1T-HfS<sub>2</sub>-monolayer-supported Fe6 cluster, unreacted with the surface | r²SCAN+rVV10 (remark: this method missed its lab check; rests on an intact structure that is metastable against reacting with the surface; its magnetic state differs between methods; the flat form isn't level) | relative energy of the upright or heaped isomer with respect to the flat-lying isomer -0.30 eV
conversion of Al(N(CH<sub>3</sub>)<sub>2</sub>)2 and NiCl<sub>2</sub> into Al(N(CH<sub>3</sub>)<sub>2</sub>)2Cl and NiCl (all adsorbed) on the aluminum-terminated (100) face of NiAl | optB88-vdW//rev-vdW-DF2 (remark: this method puts whole depositions too far uphill) | ΔE<sub>rxn</sub> (species adsorbed separately) -0.43 eV